DFT results

Q: What does PBEsol+DMFT give for H incorporated on the O sublattice (site 3 of 4) in Ag2CuAsO4 (P1) (1-in-16 replacement)?
A: The largest screened d-shell local moment in the paramagnetic phase is 0.940 μB and the maximum short-time (τ = 0) d-shell moment is 0.988 μB.

Q: What does PBEsol+DMFT give for Pd incorporated on the Pt sublattice (site 2 of 2) in IrPt4Ni5 (P4/mmm) (doped with 12.5% palladium)?
A: The largest screened d-shell local moment in the paramagnetic phase is 0.337 μB and the maximum short-time (τ = 0) d-shell moment is 1.075 μB.

Q: What does v2-sregTM give for a two-dimensional crystal of TiSn2S6 (P-31m) (1 layer thick)?
A: The ionization potential is 6.9 eV.

Q: What does HSE06 hybrid DFT give for the (10-10) surface of Sc2Fe3Al (P63/mmc) (8.6 Å film) (remark: doubtful)?
A: The work function Φ is 3.3 eV.

Q: What does DFT (PBEsol) give for B substituting for C in MgSc2CSb (P2/m) (1 in 6)?
A: The energy of substitution is 0.7 eV.

Q: What does rev-vdW-DF2 give for a neutral Pt-site vacancy (site 2 of 4) in Ca2Pt7CuP3 (I-4m2) (calculated in a cell of 26 atoms)?
A: The electronic DOS in a window of about ±0.4 eV centered on the Fermi energy is 0.462 states/eV per atom.

Task: estimate the HSE06 hybrid DFT result for a slab model of the (110) surface of SrMnZrN3 (with a thickness of about 9 Å, orientation given in the ordered crystal's own axes).
Answer: largest atomic spin magnetic moment 2.485 μB

Task: estimate the DFT-LDA result for a neutral Rh-site vacancy in SrMg2Rh2 (I4/mmm) (calculated in a cell of 25 atoms).
Answer: electronic DOS in a window of about ±0.4 eV centered on the Fermi energy 0.468 states/eV per atom

Task: estimate the HSE06 hybrid DFT result for Ag incorporated on the Na sublattice (site 1 of 2) in Na2Li2NpO5 (Cm) (1-in-8 replacement) (remark: doubtful).
Answer: theoretical largest gap near EF 3.123 eV

Task: estimate the DFT (PBEsol) result for a neutral Y vacancy in YZr2Zn (P4mm) (32-atom cell).
Answer: electronic DOS in a window of about ±0.4 eV centered on the Fermi energy 1.030 states/eV per atom

Task: estimate the DFT (PBEsol) result for CoPtNi2 (I4/mmm) (remark: without LO-TO splitting).
Answer: ω_max(Γ) 253 cm-1

Task: estimate the DFT (PBEsol) result for Hf3Cr2Mn7 (C2/m).
Answer: electronic DOS in a window of about ±0.4 eV centered on the Fermi energy 1.281 states/eV per atom, spin polarisation near the Fermi level 10.88 % and largest atomic spin magnetic moment 0.555 μB

Q: What does r2SCAN meta-GGA give for Te incorporated on the Sb sublattice (site 1 of 4) in Al6NAsSb4 (C2) (doped with 12.5% tellurium)?
A: The cell parameter a is 5.777 angstrom, the lattice parameter b is 17.22 angstrom, the c is 5.805 angstrom, the ⟨dNN⟩ (dopant site, 4-fold coordination) is 2.698 angstrom and the relative variation of the volume per atom is 0.429 %.

Task: estimate the r2SCAN meta-GGA result for Sn substituting for Sb (site 1 of 4) in Al8PAs3Sb4 (R3m) (25% Sn) (remark: doubtful).
Answer: net spin magnetization integrated over the cell 0.373 μB and largest atomic spin magnetic moment 0.135 μB

Task: estimate the r2SCAN meta-GGA result for SnPbCd8Se2Te8 (Cmmm).
Answer: electronic DOS in a window of about ±0.4 eV centered on the Fermi energy 0.263 states/eV per atom and excess enthalpy over a mechanical mixture of I4/mmm SnCd4SeTe4 and I4/mmm PbCd4SeTe4 -0.680 meV/atom

Q: What does DFT (PBEsol) give for a Sr2IrAuIn4(010) slab (Amm2) (9.0 Å slab)?
A: The theoretical energy gap is 0.0 eV.

Q: What does r2SCAN meta-GGA give for Zr4CuNi (I422)?
A: The electronic DOS in a window of about ±0.4 eV centered on the Fermi energy is 1.100 states/eV per atom.

Q: What does r²SCAN+D3(BJ) give for a MgYCuP2(11-20) slab (P3m1) (8.0 Å slab)?
A: The electron affinity (EA) is 3.0 eV.

Task: estimate the DFT (PBEsol) result for TaMoSe2Te2 (P3m1).
Answer: electronic DOS in a window of about ±0.4 eV centered on the Fermi energy 0.491 states/eV per atom

Task: estimate the DFT (PBEsol) result for Ti2V3C4 (C2/m).
Answer: bulk modulus K 241 GPa

Q: What does PET-OMAD-S (machine-learned potential) give for a neutral Al-site vacancy (next to 9 Al and 2 Ni) in RuNiAl12 (Amm2) (28-atom supercell, referenced to the pure elements)?
A: The energy of formation is 0.4 eV.

Q: What does r2SCAN meta-GGA give for CoNi3Ag2Sb8 (Cm) (remark: doubtful: it includes the strain energy of another functional's geometry)?
A: The excess enthalpy over a mechanical mixture of R-3m Co2AgSb4 and R-3m Ni2AgSb4 is 10.94 meV/atom.

Task: estimate the HSE06 hybrid DFT result for Y5InGa2 (Fmmm).
Answer: electronic DOS in a window of about ±0.4 eV centered on the Fermi energy 0.635 states/eV per atom

Q: What does TM give for Ba4CaTa3O12 (Im-3m) (remark: doubtful: it includes the strain energy of another functional's geometry)?
A: The formation energy is -3.1 eV atom⁻¹.